DFT results

Crystal & Space group & Method & Remark & Result \\
\hline
Lu$_{2}$Ta$_{5}$V$_{3}$Fe$_{20}$ & I$\bar{4}$m2 & PBEsol & - & V/N 13 Å3/atom \\
Ba4Au2BiSb & P4/mmm & r2SCAN+rVV10 & - & modulus of rigidity 18 GPa; modulus of elasticity in tension 47 GPa \\
Ag$_{2}$Nb$_{2}$S$_{5}$ & P2$_{1}$/m & r2SCAN+rVV10 & - & ρ$_{calc}$ 5.48 g cm⁻³; E$_{hull}$ (compound itself excluded from the hull) 24 meV atom⁻¹; cohesive energy 4.77 eV/atom; DOS(E$_{F}$) 0.08 per eV per atom \\
Ru3Si & P21/m & r2SCAN & the magnetic order is undecided & maximum on-site magnetic moment 0.35 μ_B; J$_{s}$ 0.01 T; magnitude of the spin polarization at the Fermi level 4 %; energy gain of the FM state over the most stable alternative spin configuration 0.0 meV per magnetic atom \\